Calculated properties

Compound; Symmetry; System; Method; Remark; Result
K₄In₃GaS₈; P1, No. 1; -; MACE-MPA-0 (machine-learned potential); -; bulk modulus 24 GPa
AcTlSe₂; R3̄m, No. 166; (112̄0) slab, 6.8 Å thick film; DFT (PBEsol); -; surface energy 0.69 J/m2
PdAuBi₆; R3̄, No. 148; neutral Au vacancy defect, supercell size: 32 atoms, reference: pure elements; hybrid DFT (HSE06); doubtful: it includes the strain energy of another functional's geometry; formation energy 0.85 eV
ScHf₂NiCu₂Al₃; Amm2, No. 38; (010) slab, 16.7 Å thick film; DFT (r2SCAN); -; "mean distance to the nearest neighbour 2.528 Å; distance between the film's outermost nuclei 15.34 Å; shortest distance between two atoms 2.439 Å"
L12-ordered CoPt₃; -; Pt-site Mg, on 1 of 24 sublattice sites; PBEsol+DMFT; -; "largest lasting moment of a d shell in the paramagnet 1.716 μB; largest instantaneous moment of a d shell 1.953 μB"
ReFeP; Pnma; (010) surface, 7.5 Å film; DFT (PBEsol); -; surface energy 3.16 J/m2
In₈Se; I4/mmm, No. 139; -; DFT (PBEsol); -; formation energy -0.05 eV/atom
Pt5In; P-62m; Fe substituting for Pt (next to 2 In and 10 Pt), 1 in 30; DFT (PBEsol); -; "density of states within about 0.4 eV of the Fermi level 0.949 states/eV per atom; spin polarisation near the Fermi level -6.45 %; net spin moment of the cell 4.507 μB; largest spin moment on one atom 3.249 μB"
Sr₄Ag; Fdd2, No. 43; (010) slab, 3.8 Å thick film; DFT (PBEsol); -; work function 2.58 eV
AgZn4; Immm; (001) surface, 6.8 Å film; OFR2; -; density of states within about 0.2 eV of the Fermi level 0.358 states/eV per atom
L12 Pt₃Sn; -; Pt-site Al, on 1 of 24 sublattice sites; DFT (PBEsol); -; substitution energy -0.44 eV
NiPdPt₂Sn₂; Pm, No. 6; -; DFT (r2SCAN); -; volume 16.8 Å³/atom
WRh3; C2/m; neutral N interstitial, 32-atom cell, Rh-rich; r²SCAN+D3(BJ); -; formation energy 1.09 eV
AlB2-type titanium diboride; P6/mmm, No. 191; B-site Se, on 1 of 16 sublattice sites; DFT (r2SCAN); -; density of states within about 0.4 eV of the Fermi level 0.281 states/eV per atom
bismuth oxyselenide; I4/mmm, No. 139; Bi-site In, on 1 of 10 sublattice sites; DFT (r2SCAN); -; "calculated widest gap near the Fermi level 1.100 eV; calculated gap between filled and empty levels 1.100 eV"
BeZnS₂; I4̄2d, No. 122; neutral S vacancy defect, supercell size: 32 atoms, reference: pure elements; DFT (LDA); doubtful: it includes the strain energy of another functional's geometry; formation energy 4.32 eV
ZrV₂WC₂; Pmma, No. 51; -; DFT (r2SCAN); -; volume 12.3 Å³/atom
Ba₂Ag₄BiAs₃; P4̄m2, No. 115; neutral antisite Ag on the As sublattice (4-fold site), supercell size: 30 atoms, reference: pure elements; hybrid DFT (HSE06); doubtful: it includes the strain energy of another functional's geometry; formation energy 0.09 eV
MgZn₆O₇; R3m, No. 160; neutral Zn vacancy defect (site 5 of 6), 42 atoms per supercell; PBEsol+D3; -; "net spin moment of the cell 1.948 μB; largest spin moment on one atom 0.383 μB"
elemental rubidium; I4/mmm, No. 139; (001) slab, 5.3 Å thick film; hybrid DFT (HSE06); doubtful: it includes the strain energy of another functional's geometry; surface energy 0.09 J/m2
Cu₅NiSb₂; I4/mmm, No. 139; -; MACE-MPA-0 (machine-learned potential); -; formation energy 0.06 eV/atom
MgGaAs; C2, No. 5; -; DFT (PBEsol); -; formation energy -0.31 eV/atom
NaMg2AlSe4; I-42m; -; DFT (LDA); doubtful: it includes the strain energy of another functional's geometry; formation energy -1.10 eV/atom
Y₂Pt₉Sb; P4/mmm, No. 123; Y-site Lu, on 1 of 4 sublattice sites; AM05; doubtful: it includes the strain energy of another functional's geometry; substitution energy -0.20 eV
CaMg₂LaAg₄; R3̄m, No. 166; neutral La vacancy defect, 32 atoms per supercell; TM; -; density of states within about 0.4 eV of the Fermi level 0.547 states/eV per atom
zinc aluminate spinel; -; Zn-site Pt, on 1 of 4 sublattice sites; DFT (PBEsol); doubtful: two programs disagree under PBEsol; largest spin moment on one atom 1.048 μB
Zr₂RuPt₃Si₄; P4̄m2, No. 115; -; DFT (r2SCAN); -; density of states within about 0.4 eV of the Fermi level 0.320 states/eV per atom
Ca₅Mg; P4/mmm, No. 123; neutral Mg vacancy defect, 24 atoms per supercell; DFT (r2SCAN); -; density of states within about 0.4 eV of the Fermi level 1.038 states/eV per atom
Ti₄CrC₂N₃; R3m, No. 160; -; DFT (PBEsol); -; "density of states within about 0.4 eV of the Fermi level 0.322 states/eV per atom; spin polarisation near the Fermi level 1.57 %; largest spin moment on one atom 1.978 μB"
Ti₄VPd₃; P4/mmm, No. 123; (110) slab, 4.1 Å thick film; DFT (r2SCAN); -; "mean distance to the nearest neighbour 2.577 Å; distance between the film's outermost nuclei 2.237 Å; shortest distance between two atoms 2.462 Å"
Pd₃Ge; I4/mcm, No. 140; Pd-site Li (13-fold site), on 1 of 24 sublattice sites; r²SCAN+D3(BJ)-ATM; -; density of states within about 0.4 eV of the Fermi level 0.286 states/eV per atom
K₂NaMnCl₆; I4/m, No. 87; neutral interstitial Cl, 30 atoms per supercell; PBEsol+DMFT; -; "largest lasting moment of a d shell in the paramagnet 4.057 μB; largest instantaneous moment of a d shell 4.146 μB"